Calculated properties

[r2SCAN+rVV10] Hg2Zn3Se5 (Cm), Cd substituting for Zn (site 1 of 3), 1 in 9: substitutional energy = 0.13 eV